First-principles data

- Co2PI (space group P-6m2): HSEsol calculated E_gap 0.00 eV
- Ba2ZrPbO6 (space group I4/m), -0.8% biaxial strain in the (001) plane: HSE06@PBE calculated E_gap 3.94 eV
- BaSiO3 (space group Amm2): PBE0@PBE calculated E_gap 5.69 eV
- GeSb₂Se₂Te₂, sheet, -0.75% in-plane biaxial strain: TPSS calculated E_gap 0.55 eV
- tetragonal SnTiBa₂O₆ (space group P4/mmm, No. 123): HSEsol calculated E_gap 3.29 eV
- monoclinic ordered W₀.₂₅Mo₀.₇₅S₃ (space group Pm, No. 6): HSE06@PBE calculated E_gap 1.63 eV
- trigonal ZnCd₂Cl₆ (space group P3̄m1, No. 164), ε_[112̄0] = +1.5%, uniaxial: PBE calculated E_gap 3.64 eV
- In6Se5S, sheet: PW91 calculated E_gap 1.72 eV
- PbSnS2 (space group P-1): HSE06@PBE calculated E_gap 1.60 eV; vs observed: PbSnS2 (Pnma): optical gap 1.05 eV
- hexagonal Ba₂H₃NO₆ (space group P6̄2m, No. 189): GW (G0W0@PBE) calculated E_gap 6.06 eV
- orthorhombic Si₂GeO₆ (space group C222, No. 21), at a pressure of 10 GPa: HSE06@PBE calculated E_gap 6.77 eV
- monoclinic PdNiLi₄As₄ (space group C2/m, No. 12), (001) biaxial strain, ε = +0.5%: LDA calculated E_gap 0.00 eV
- TaVO5 (space group P2/m): vdW-DF-cx calculated E_gap 0.56 eV
- tetragonal NbZr₂Hf₂N₅ (space group I4/mmm, No. 139), at a pressure of 5 GPa: rSCAN calculated E_gap 0.00 eV
- CaMgO2 (space group R-3m): PBE calculated E_gap 4.17 eV
- chalcopyrite MgSiN₂, at a pressure of 7.5 GPa: PBEsol calculated E_gap 3.39 eV; vs observed: MgSiN2 (Pna21) at ambient pressure: band gap 5.6 eV (X-ray emission and absorption)
- orthorhombic Li₃AgSe₂ (space group Cmme, No. 67): PBEsol calculated E_gap 1.11 eV
- VSnS3Se (space group P3m1), -3.6% uniaxial strain along [1-100]: PBE+D3(BJ) calculated E_gap 0.00 eV
- tetragonal Nb₂O₅ (space group I4/mmm, No. 139): HSE06@PBE calculated E_gap 2.90 eV; vs observed: Nb2O5 (phase not stated): band gap 3.4 eV (n-type)
- Ge4SSe2Te (space group Pm), +1.5% biaxial strain in the (001) plane: HSE06 calculated E_gap 1.25 eV
- rhombohedral Bi, strained +1.5% in shear between [0001] and [112̄0]: PBE calculated E_gap 0.00 eV; vs observed: unstrained Bi (R-3m): smallest direct gap 0.01 eV (0 K, L-point gap of a semimetal, indirect band overlap)
- argutite (GeO₂), at a pressure of 6 GPa: HSE06@PBE calculated E_gap 3.76 eV; vs observed: GeO2 (rutile, P42/mnm) at ambient pressure: band gap 4.68 eV
- trigonal Zn₅CdSTe₅ (space group P3m1, No. 156): TASK calculated E_gap 1.45 eV
- Pb2HfSnO6 (space group P4mm): PBEsol calculated E_gap 2.39 eV
- CuPt-ordered In₀.₅Ga₀.₅Sb, ε_[112̄0] = +2%, uniaxial: PBEsol calculated E_gap 0.00 eV; vs observed: unstrained In0.5Ga0.5Sb (alloy, F-43m): band gap 0.34 eV
- monoclinic AlB₇N₈ (space group Cm, No. 8): HSE06@PBE calculated E_gap 3.25 eV
- monoclinic Al₂SiGeO₇ (space group Cm, No. 8): HSEsol calculated E_gap 5.58 eV
- trigonal Hg₃S₂Se (space group P3m1, No. 156), at a pressure of 3 GPa: PBE calculated E_gap 0.00 eV
- LaYCuS4 (space group I4mm), at 15 GPa: PBE calculated E_gap 0.00 eV
- trigonal S (space group P3₁21, No. 152): PBE+D3(BJ) calculated E_gap 1.84 eV; vs observed: S (orthorhombic, Fddd): band gap 2.6 eV
- trigonal ordered In₀.₅Al₀.₅Sb (space group P3m1, No. 156): TPSS calculated E_gap 0.58 eV
- orthorhombic Ge₂Si (space group Imma, No. 74), strained +1.5% in shear between [001] and [100]: PBEsol calculated E_gap 0.30 eV